Computed values

At the optB88-vdW//rev-vdW-DF2 level, the reaction Si2H6* → SiH3SiH2* + H* on Mo(110) precovered with 7.1 F per nm² (1.12 nm² cell) (remark: the same calculation in rev-vdW-DF2 missed its lab check on clean surfaces' barriers; the layer rearranges into a higher form than its reference, and a lower one may exist) shows a saddle-point energy with respect to the gaseous reactant of -2.95 eV.
According to optB88-vdW//rev-vdW-DF2, the elementary step CH₃CH(CH₃)OH* → CH₃CH(CH₃)O* + H* on CH₂CHCHCH₂-covered Ru(0001) with 2.0 preadsorbed CH₂CHCHCH₂ per nm² (1.02 nm² surface supercell) (remark: the same calculation in rev-vdW-DF2 missed its lab check on clean surfaces' barriers; any barrier to entering the layer is left out) has a saddle-point energy with respect to the gaseous reactant of -0.27 eV.